Computed values

Ga4N3As in Cm, (010) surface, 8.4 Å film by r2SCAN meta-GGA → ionization energy 5.12 eV
SSeSn, two-dimensional crystal by r2SCAN meta-GGA → ionization energy 6.64 eV
monoclinic CdCl4K2 (100) surface in C2/m, #12, film 5.7 angstroms in thickness by DFT-LDA → ionization energy 6.12 eV
In2SeS, neutral In vacancy (next to 1 In, 2 S and 1 Se) in a sheet, 32-atom cell by HSE06 hybrid DFT (remark: doubtful) → ionization energy 6.39 eV
orthorhombic CsNO3Os (010) surface in Pnma, #62, film 3.6 angstroms in thickness by HISS+SOC → ionization energy 8.35 eV
silver aluminum telluride, (010) slab, t_film ≈ 9 Å, surface ∥ parent {110}_cubic by TM → ionization energy 4.80 eV
α-sodium metavanadate (001) surface, film 11.1 angstroms in thickness by WC → ionization energy 6.78 eV
Sb6SeTe8, two-dimensional crystal by r2SCAN meta-GGA → ionization energy 5.13 eV